At the r2SCAN level, Na_Nb in ζ-diniobium pentoxide shows a Bader charge of the Na atom (defect charge 0) of 0.88 e and a Bader charge of the Na atom (defect charge -4) of 0.87 e.